First-principles data

AgTaSe3 (Cmcm)
functional: r2SCAN
mean Bader basin volume (Ag): 21.8 Å³
mean Bader basin volume (Ta): 13.2 Å³
mean Bader basin volume (Se): 24.0 Å³

CrZn7 (Fm-3m)
functional: r2SCAN
mean Bader basin volume (Cr): 12.7 Å³
mean Bader basin volume (Zn): 14.3 Å³

BaCu9Ge4 (I4/mcm, tetragonal)
functional: r2SCAN
mean Bader basin volume (Ba): 23.4 Å³
mean Bader basin volume (Cu): 12.7 Å³
mean Bader basin volume (Ge): 16.9 Å³

PtBr3 (R-3, rhombohedral)
functional: r2SCAN+rVV10
mean Bader basin volume (Pt): 17.8 Å³
mean Bader basin volume (Br): 29.9 Å³

MgIr2Cu (C2/m, monoclinic)
functional: r2SCAN
mean Bader basin volume (Mg): 5.1 Å³
mean Bader basin volume (Ir): 19.3 Å³
mean Bader basin volume (Cu): 12.5 Å³

GaNb4S8 (F-43m)
functional: r2SCAN
mean Bader basin volume (Ga): 12.9 Å³
mean Bader basin volume (Nb): 13.0 Å³
mean Bader basin volume (S): 23.5 Å³

cubic perovskite SrSiO3
functional: r2SCAN
mean Bader basin volume (Sr): 13.2 Å³
mean Bader basin volume (Si): 2.7 Å³
mean Bader basin volume (O): 11.0 Å³

MnSb2F12 (P-1)
functional: r2SCAN+U+rVV10
mean Bader basin volume (Mn): 9.9 Å³
mean Bader basin volume (Sb): 8.3 Å³
mean Bader basin volume (F): 14.5 Å³